Simulation summary

1. Fe6Pd3PtNi4 in P1: PBEsol density of states within about 0.4 eV of the Fermi energy 1.005 states/eV per atom, spin polarization ratio near the Fermi energy -47.99 %, largest atomic spin magnetic moment 2.821 μB, mixing energy relative to Fe3Pt2Ni2 and Fe3Pd2Ni2 in the C2/m structure -1.73 meV per atom
2. USiS in P4/nmm, neutral sulfur monovacancy (VS), 24-atom supercell: BEEF-vdW density of states within about 0.4 eV of the Fermi energy 1.524 states/eV per atom, spin polarization ratio near the Fermi energy 66.98 %, total spin moment per cell 17.34 μB, largest atomic spin magnetic moment 2.130 μB
3. Sr2Cu4AsSb3 in P-4m2, neutral arsenic-on-antimony antisite (AsSb) (4-fold site), 30-atom supercell: HSEsol density of states within about 0.4 eV of the Fermi energy 0.263 states/eV per atom
4. ScTiAl6 in P4/mmm: PBEsol density of states within about 0.4 eV of the Fermi energy 0.441 states/eV per atom
5. VCr2AlB4 in Pmmm, neutral nitrogen in an interstitial position (N(i)), 32-atom supercell: HSE06 density of states within about 0.4 eV of the Fermi energy 0.236 states/eV per atom
6. ordered Ta2W2.5Mo0.5 in P4/mmm, hafnium replacing tantalum (HfTa) (site 1 of 2), site fraction 1/16: vdW-DF-cx density of states within about 0.4 eV of the Fermi energy 0.624 states/eV per atom
7. Sc6RuTe2 in P31m, selenium replacing tellurium (SeTe), site fraction 1/6: HSE06 density of states within about 0.4 eV of the Fermi energy 0.633 states/eV per atom
8. YSi3 in I4/mmm, Ti substituting for Y (17-fold site), 1 in 8: HSE06 density of states within about 0.4 eV of the Fermi energy 0.334 states/eV per atom
9. TaMoS2Se2 in Pmc2_1, neutral selenium-on-sulfur antisite (SeS) (next to 1 Mo and 2 Ta), 24-atom supercell: HSE06+D3(BJ) density of states within about 0.4 eV of the Fermi energy 0.281 states/eV per atom
10. Ta2NbIr in P4_2/mmc, neutral tantalum-on-iridium antisite (TaIr), 32-atom supercell: PBEsol density of states within about 0.4 eV of the Fermi energy 0.659 states/eV per atom
11. Hf2GeAs3 in P-4m2, neutral arsenic monovacancy (VAs) (5-fold site), 24-atom supercell: LAK density of states within about 0.4 eV of the Fermi energy 0.250 states/eV per atom
12. Co7NiB8 in Pm: PBEsol (remark: doubtful: the average over energy may be far from the value at the Fermi level itself, and can even change the other way) density of states within about 0.4 eV of the Fermi energy 0.326 states/eV per atom
13. CaNiAgGe in P4/nmm: r2SCAN density of states within about 0.4 eV of the Fermi energy 0.571 states/eV per atom
14. Sn2Si7C3 in Cm: r2SCAN density of states within about 0.4 eV of the Fermi energy 0.153 states/eV per atom
15. Ca2Au3InAl4 in P-4m2, neutral indium-on-gold antisite (InAu) (5-fold site), 30-atom supercell: HSE12s density of states within about 0.4 eV of the Fermi energy 0.349 states/eV per atom
16. LuLaO2 in R-3m, neutral La vacancy, 28-atom cell: HSE06 density of states within about 0.4 eV of the Fermi energy 0.209 states/eV per atom